Calculated properties

crystal	space group	system	theory	result
hexagonal magnesium boron nitride	-	-	DD-PBE0	calculated widest band gap in the vicinity of the Fermi level 3.301 eV; calculated energy separation between the highest filled and lowest empty states 3.301 eV
Cu5MgSc6	Cmmm, No. 65	(010) face, 20.8 Å film	HSE06 hybrid DFT	work function 3.54 eV